DFT results

Within PET-OMat-S (machine-learned potential), orthorhombic ScAgHfS4 (Imma) is found to have a volume per atom of 22.1 Å³ per atom.
The (11-20) surface plane of rhombohedral TiTaCN (R3m) (film thickness 4.6 Å) was studied in SevenNet-l3i5 (machine-learned potential), where its surface energy per unit area equals 2.87 J m-2.
Within r²SCAN, neutral interstitial C in rhombohedral Ti4CrCN4 (R3m) (simulation box of 40 atoms) (remark: doubtful) is found to have a total magnetization of the cell of 9.497 μ_B.
Sn substituting for Pd (11-fold site) in Pd2Ge (P31m) (1 in 18) was studied in rev-vdW-DF2 (remark: doubtful: it includes the strain energy of another functional's geometry), where its substitutional energy equals 1.61 eV.
Within HSE06, hexagonal FrZnAs (P-6m2) is found to have a calculated band gap of 0.64 eV.
P incorporated on the N sublattice (site 6 of 6) in trigonal Sc3GaAl2N6 (P3m1) (1 out of 18) was studied in r²SCAN, where its a equals 3.356 Å, its lattice parameter c equals 15.91 Å, its average distance from the dopant site to its 4 nearest neighbors equals 2.379 Å and its ΔV/V (per-atom volumes) equals 3.317 %.
Within r²SCAN, CuSbF6 (Fm-3m) is found to have an a of 8.065 Å.
Within GAM, As incorporated on the C sublattice in hexagonal Y2CS (P6_3/mmc) (1 out of 8) (remark: doubtful: it includes the strain energy of another functional's geometry) is found to have a substitutional energy of -1.42 eV.
Within PBEsol, cubic Cr4Ru8BeSn3 (Pm-3m) (remark: not the ground state) is found to have a shear sound speed (polycrystalline) of 3.142 km/s and a Debye temperature from elastic wave velocities of 436.1 K.
orthorhombic ordered BeCdS0.5Te1.5 (Pmm2) was studied in PBEsol, where its effective mass of electrons equals 0.16 m_e.
Within PBEsol, Pt incorporated on the Co sublattice (site 5 of 5) in trigonal Ru4Rh3Co5 (P3m1) (Pt doping level: 6.67%) is found to have an a of 2.636 Å, a lattice parameter c of 24.73 Å, an average distance from the dopant site to its 12 nearest neighbors of 2.630 Å and a ΔV/V (per-atom volumes) of 1.097 %.
Within HSE06, the (100) surface of Au5Cu4Ga2 (C2/m) (8.5 Å film) is found to have a calculated band gap of 0.00 eV.
orthorhombic Fe2BiSbO8 (Immm) was studied in HSE12 (remark: not the ground state), where its volume per atom equals 11.4 Å³ per atom.
Within r2SCAN+SOC, hexagonal Y3PtAu2In3 (P-62m) is found to have a density of states within about 0.2 eV of the Fermi energy of 0.428 states/eV per atom.
Within PBEsol, a neutral Hg-on-Cd antisite (site 3 of 5) in triclinic ordered Cd0.625Hg0.25Zn0.125S (P1) (vs. pure elements, 32 atoms/cell) is found to have an E_form of 0.92 eV.
Within HSE06, As incorporated on the Si sublattice (next to 4 Nb, 9 Si and 1 Ti) in orthorhombic TiNb2Si6 (C222) (1 out of 24) is found to have a substitutional energy of 0.12 eV.